First-principles data

Formula & Symmetry & Case & Functional & Remark & Result & measured \\
\hline
ordered Hf₀.₅Zr₀.₅N & P6̄m2 & fixed HfTiN₂ cell & optB88-vdW & - & electronic DOS in a window of about ±0.2 eV centered on the Fermi energy 0.247 states/eV per atom; average electron speed at the Fermi level 6.535 10⁵ m/s & - \\
CoPdCu & P-3m1 & - & DFT-r2SCAN & - & electronic DOS in a window of about ±0.2 eV centered on the Fermi energy 0.768 states/eV per atom; near-EF spin polarization -60.39 %; maximum site-projected spin moment 2.019 μB & - \\
BaBiSe₂Br & I4mm & - & DFT-PBEsol & - & electronic DOS in a window of about ±0.2 eV centered on the Fermi energy 0.259 states/eV per atom & - \\
TbRhSi₃ & I4mm & ε_biax = +1.5% in the (001) plane, all other strains zero & DFT-PBE & - & electronic DOS in a window of about ±0.2 eV centered on the Fermi energy 2.184 states/eV per atom; near-EF spin polarization -86.11 %; maximum site-projected spin moment 5.701 μB; ΔE vs. the undeformed cell 37.30 meV per atom; average of the two in-plane principal stresses (tension taken as positive) 3.856 GPa & - \\
PbZnSTe & P4/mmm & at 1 GPa & DFT-PBEsol & - & electronic DOS in a window of about ±0.2 eV centered on the Fermi energy 0.329 states/eV per atom; average electron speed at the Fermi level 5.821 10⁵ m/s & - \\
ScAg₂Mg & Fm3̄m & -2.4% (110) biaxial strain & DFT-PBEsol & - & electronic DOS in a window of about ±0.2 eV centered on the Fermi energy 0.649 states/eV per atom; average electron speed at the Fermi level 5.196 10⁵ m/s; ΔE vs. the undeformed cell 11.61 meV per atom; average of the two in-plane principal stresses (tension taken as positive) -4.380 GPa & - \\
ordered Si₀.₅Sn₀.₅ & P6₃/mmc & - & DFT (LDA) & doubtful & electronic DOS in a window of about ±0.2 eV centered on the Fermi energy 0.529 states/eV per atom & - \\
TiWCr2C2 & P4mm & -1.5% uniaxial strain along [110] & LAK & - & electronic DOS in a window of about ±0.2 eV centered on the Fermi energy 0.561 states/eV per atom & - \\
YScAuGa & F4̄3m & - & DFT-PBEsol & - & electronic DOS in a window of about ±0.2 eV centered on the Fermi energy 0.783 states/eV per atom; average electron speed at the Fermi level 3.342 10⁵ m/s & - \\
ordered W₀.₅Mo₀.₅N & P3̄m1 & +1.5% strain applied along the [0001] axis & DFT-PBE & - & electronic DOS in a window of about ±0.2 eV centered on the Fermi energy 0.465 states/eV per atom; average electron speed at the Fermi level 7.110 10⁵ m/s; ΔE vs. the undeformed cell 4.573 meV per atom; uniaxial tensile stress (negative in compression) 10.03 GPa & - \\
Co₃PdGeSi₃ & R3 & - & DFT (LDA) & - & electronic DOS in a window of about ±0.2 eV centered on the Fermi energy 0.442 states/eV per atom & - \\
PtAl3 & R-3m & on the lattice of NiAl3 & DFT-PBEsol & - & electronic DOS in a window of about ±0.2 eV centered on the Fermi energy 0.302 states/eV per atom; average electron speed at the Fermi level 7.559 10⁵ m/s & - \\
Fe3Pt & P4/mmm & on the lattice of Fe3Co & DFT (LDA) & - & electronic DOS in a window of about ±0.2 eV centered on the Fermi energy 1.391 states/eV per atom; average electron speed at the Fermi level 2.847 10⁵ m/s; near-EF spin polarization -27.89 %; maximum site-projected spin moment 2.304 μB & unstrained Fe3Pt (ordered fcc, Pm-3m): ordered moment 2.7 μB (for Fe) \\
VOSe & Pmn2₁ & - & RPBE & - & electronic DOS in a window of about ±0.2 eV centered on the Fermi energy 0.546 states/eV per atom; near-EF spin polarization 68.17 %; maximum site-projected spin moment 1.347 μB & - \\
PbSn & P2/c & - & DFT-PBEsol & - & electronic DOS in a window of about ±0.2 eV centered on the Fermi energy 0.580 states/eV per atom; average electron speed at the Fermi level 9.525 10⁵ m/s & - \\
CsCo₂As₂ & I4/mmm & - & AM05 & - & electronic DOS in a window of about ±0.2 eV centered on the Fermi energy 0.530 states/eV per atom & - \\